Simulation summary

Within r2SCAN with a full core hole, an O atom (neighbours Zn at 2.07 Å (which has 4 O), In at 2.16 Å (5 O), In at 2.19 Å (6 O), In at 2.33 Å (6 O)) in amorphous indium zinc oxide with an atomic In:Zn ratio of 5:1 (defect-free, melt-quenched sample 3, broadened by 1 eV, energy scale aligned to the experimental peak of ZnO) (remark: not checked against measurements; a learned potential made the glass) is found to have a cross section at the 1st of 3 maxima in the O K-edge NEXAFS spectrum of 0.98 Mb, a σ_peak (O K-edge, 2nd of 3 peaks) of 1.02 Mb and a peak absorption cross section σ_peak at the oxygen K edge (3rd peak out of 3) of 0.77 Mb.
An O atom (neighbours In at 2.07 Å (which has 5 O), In at 2.07 Å (5 O), In at 2.09 Å (6 O)) in amorphous In-Ga oxide (In:Ga = 2:1) (defect-free, quenched sample 6, 1 eV broadening, energy scale calibrated to ZnO's measured peak) was studied in r2SCAN with half a core hole (remark: not checked against measurements; a learned potential made the glass), where its cross section at the 1st of 4 maxima in the O K-edge NEXAFS spectrum equals 1.04 Mb, its σ_peak (O K-edge, 2nd of 4 peaks) equals 0.97 Mb, its peak absorption cross section σ_peak at the oxygen K edge (3rd peak out of 4) equals 0.50 Mb and its σ_peak (O K-edge, peak 4 of 4) equals 0.45 Mb.
An O atom (neighbours Ga at 1.87 Å (which has 4 O), Zn at 2.01 Å (4 O), Zn at 2.08 Å (4 O), In at 2.30 Å (6 O)) in amorphous InGaZnO4 quenched at 270 K/ps (defect-free, melt-quenched sample 5, broadened by 1 eV, energy scale aligned to the experimental peak of ZnO) was studied in r2SCAN with half a core hole (remark: not checked against measurements; a learned potential made the glass), where its X-ray absorption cross section at the single peak of the oxygen K edge equals 1.82 Mb.
Within r2SCAN with a full core hole, an O atom (neighbours Ga at 1.79 Å (which has 4 O), Ga at 1.81 Å (4 O)) in amorphous Ga-Zn oxide (Ga:Zn = 5:1) (defect-free, quenched sample 3, 1 eV broadening, energy scale calibrated to ZnO's measured peak) (remark: not checked against measurements; a learned potential made the glass) is found to have a cross section at the 1st of 3 maxima in the O K-edge NEXAFS spectrum of 1.18 Mb, a σ_peak (O K-edge, 2nd of 3 peaks) of 0.67 Mb and a peak absorption cross section σ_peak at the oxygen K edge (3rd peak out of 3) of 0.40 Mb.
Within r2SCAN with half a core hole, an O atom (neighbours Ga at 1.84 Å (which has 4 O), Ga at 1.87 Å (5 O), In at 2.19 Å (5 O)) in amorphous In-Ga-Zn oxide (In:Ga:Zn = 1:4:1) (defect-free, quenched sample 4, 1 eV broadening, energy scale calibrated to ZnO's measured peak) (remark: not checked against measurements; a learned potential made the glass) is found to have a cross section at the 1st of 4 maxima in the O K-edge NEXAFS spectrum of 0.97 Mb, a σ_peak (O K-edge, 2nd of 4 peaks) of 0.99 Mb, a peak absorption cross section σ_peak at the oxygen K edge (3rd peak out of 4) of 0.78 Mb and a σ_peak (O K-edge, peak 4 of 4) of 0.49 Mb.
Within r2SCAN with half a core hole, an O atom (neighbours Zn at 1.87 Å (which has 4 O), Ga at 1.92 Å (6 O), In at 2.03 Å (6 O)) in amorphous oxide with a metal composition of In:Ga:Zn = 3:1:1 (defect-free, melt-quenched sample 8, broadened by 1 eV, energy scale aligned to the experimental peak of ZnO) (remark: not checked against measurements; a learned potential made the glass) is found to have a cross section at the 1st of 4 maxima in the O K-edge NEXAFS spectrum of 0.83 Mb, a σ_peak (O K-edge, 2nd of 4 peaks) of 0.94 Mb, a peak absorption cross section σ_peak at the oxygen K edge (3rd peak out of 4) of 1.16 Mb and a σ_peak (O K-edge, peak 4 of 4) of 0.38 Mb.